First-principles data

compound	system	functional	remark	result
isolated neutral Be–Ar atom pair	interaction energy as a fraction of the bare internuclear repulsion, lowest state identified	scalar-relativistic r2SCAN	not checked against measurements	screening function Φ(R = 0.3 Å) 0.234; screening function Φ(R = 0.35 Å) 0.192; screening function Φ(R = 0.4 Å) 0.158; screening function Φ(R = 0.45 Å) 0.131; screening function Φ(R = 0.5 Å) 0.111; screening function Φ(R = 0.6 Å) 0.0840
an isolated pair of neutral P and Re atoms	lowest electronic state found, the interaction energy over the bare nuclei's repulsion	scalar-relativistic r2SCAN	not checked against measurements; lacks spin-orbit coupling, which matters here	screening function Φ(R = 1.5 Å) 0.000801; screening function Φ(R = 1.6 Å) 0.000320; screening function Φ(R = 1.8 Å) -0.000231; screening function Φ(R = 2 Å) -0.000421